Task: estimate the hybrid DFT (HSE06) result for Sc on Hf's site in monoclinic HfO2 [P21/c] (net spin 2 μB at charge +1 and 1 μB at charge 0) (remark: the same atoms are lower as another defect; the host itself traps this carrier about as well).
Answer: charge-state transition level (0/+) referenced to the VBM 0.29 eV and charge-state transition level (0/+) under the CBM 5.43 eV